| Compound | Case | Method | Remark | Thermodynamic threshold (T = 0 K) [eV] |
|---|---|---|---|---|
| the gas-phase dissociative ionization e⁻ + SiMe → Si + CH3⁺ + 2 e⁻ | - | PBE0-D3(BJ)//ωB97X-D3(BJ) | not checked against measurements | 12.96 |
| gas-phase dissociative electron attachment e⁻ + Nb(NtBu)Br3 → Nb(NtBu)Br2⁻ + Br | - | r²SCAN-D4//ωB97X-D3(BJ) | not checked against measurements | 2.32 |
| NH2⁺ + SiF(NH2)2 + 2e⁻ fragmentation channel of gas-phase SiF(NH2)3 under electron impact | - | CCSD(T)//ωB97X-D3(BJ) | not checked against measurements | 16.05 |
| NH2⁺ + Ga(NH2) + 2e⁻ fragmentation channel of gas-phase Ga(NH2)2 under electron impact | - | CCSD(T)//ωB97X-D3(BJ) | not checked against measurements | 12.75 |
| the gas-phase dissociative ionization e⁻ + Mo(C6H6)(CO)2 → Mo(CO)2⁺ + C6H6 + 2 e⁻ | - | PBE0-D3(BJ)//ωB97X-D3(BJ) | not checked against measurements | 9.97 |
| gas-phase dissociative ionization e⁻ + Pd(allyl)(NH2) → Pd(NH2) + allyl⁺ + 2 e⁻ | - | CCSD(T)//ωB97X-D3(BJ) | not checked against measurements | 11.12 |
| neutral THF loss from gaseous GaF3(thf) upon electron attachment to give GaF3⁻ | thf: tetrahydrofuran | ωB97M-V//ωB97X-D3(BJ) | not checked against measurements | -0.42 |
| gas-phase ion-pair formation e⁻ + BMe → B⁺ + CH3⁻ + e⁻ | - | PBE0-D3(BJ)//ωB97X-D3(BJ) | not checked against measurements | 12.63 |
| Ni(OH)(g) + e⁻ → Ni(g) + OH⁻(g) | - | PBE0-D3(BJ)//ωB97X-D3(BJ) | not checked against measurements; the double hybrid and the other functionals disagree | 1.66 |
| the gas-phase dissociative ionization e⁻ + FeH(CO) → Fe(CO)⁺ + H + 2 e⁻ | - | B2GP-PLYP-D3(BJ)//ωB97X-D3(BJ) | not checked against measurements; spin-contaminated | 9.75 |
| the gas-phase dissociative electron attachment e⁻ + TaF(OH) → TaF⁻ + OH | - | ωB97M-V//ωB97X-D3(BJ) | not checked against measurements; a ground state's spin is unsure | 4.75 |
| gas-phase dissociative ionization e⁻ + In(Me-amd) → In⁺ + Me-amd + 2 e⁻ | Me-amd: N,N'-dimethylacetamidinato | PBE0-D3(BJ)//ωB97X-D3(BJ) | not checked against measurements | 8.95 |